DFT results

compound	case	theory	remark	result
substrate-free HfO₂ film with a thickness of 5 cation layers, cut parallel to the (111) plane of the polar Pca21 crystal	P ∥ c, 3 NH₃(ads) per face, 45 Å² cell	r2SCAN+rVV10	not checked against measurements	mean cation Bader charge QB in cation layer 1 from the positively polarised surface 2.63 e; mean cation Bader charge QB in cation layer 2 from the positively polarised surface 2.66 e; mean cation Bader charge QB in cation layer 3 from the positively polarised surface 2.66 e; mean cation Bader charge QB in cation layer 4 from the positively polarised surface 2.66 e; mean cation Bader charge QB in cation layer 5 from the positively polarised surface 2.64 e
freestanding (101)-oriented tetragonal Hf₀.₅Zr₀.₅O₂ (P42/nmc) thin film with a thickness of 2 cation layers	indexed on a 3.6 × 3.6 × 5.2 Å cell, Hf and Zr in alternate planes, in-plane lattice relaxed, with areas as cut, bare	r2SCAN+rVV10	not checked against measurements; the film left that phase as it relaxed, and what it became depends on the search	mean Bader charge of the cations in cation layer 1, counted inward from the surface and averaged over the two faces 2.67 e
substrate-free ZrO₂ film with a thickness of 5 cation layers, cut parallel to the (111) plane of the polar Pca21 crystal	polar axis c, in-plane lattice relaxed, with areas as cut, with 1 × (OH⁻ added on the positive face and H⁺ added on the negative face) per 46 Å² cell	r2SCAN+rVV10	not checked against measurements	mean cation Bader charge QB in cation layer 1 from the positively polarised surface 2.65 e; mean cation Bader charge QB in cation layer 2 from the positively polarised surface 2.68 e; mean cation Bader charge QB in cation layer 3 from the positively polarised surface 2.68 e; mean cation Bader charge QB in cation layer 4 from the positively polarised surface 2.68 e; mean cation Bader charge QB in cation layer 5 from the positively polarised surface 2.65 e